Simulation summary

- Y3Ni4Zn2 (Amm2): r²SCAN+rVV10, harmonic RMS displacement of Zn along one axis at 298 K (r2SCAN) 0.096 Å
- MgZnTe₂ (Pmn2₁, no. 31): r²SCAN+rVV10, harmonic RMS displacement of Zn along one axis at 298 K (r2SCAN) 0.132 Å
- CaZnSe2 (Pmn21): r²SCAN+rVV10, harmonic RMS displacement of Zn along one axis at 298 K (r2SCAN) 0.125 Å
- Rh₄Zn₃Ge (P4/mmm, no. 123): r²SCAN, harmonic RMS displacement of Zn along one axis at 298 K (r2SCAN) 0.07 Å